{"compound": "monoclinic HfO2", "space_group": "P21/c", "system": "Li substituting for Hf (Li_{Hf}), net spin 1 μB at charge 0 and 0 μB at charge -1", "method": "HSE06 hybrid DFT", "remark": "the host also self-traps holes; such energies were too low in their lab check", "Franck-Condon photoionization energy for hole release from charge 0 [eV]": 3.11}